DFT (r2SCAN) predicts that an O atom (bonded to 3 In; 3.34 Å from the defect) at interstitial H (charge -1; as a hydroxyl; nearest metals Ga at 2.3 Å, Zn at 2.6 Å, In at 2.8 Å, In at 2.8 Å and Zn at 2.9 Å) in amorphous InGaZnO4 of low density (5.53 g/cm³) (remark: such values missed their lab check; a learned potential made the glass; it may ionize in a larger cell; metals trap two of the electrons, and in HSE06 such forms are almost never as stable as charge +1; includes a lasting rearrangement of the glass) has a quadrupole coupling C_Q of ¹⁷O of 3.95 MHz and a field-gradient asymmetry η of 0.69.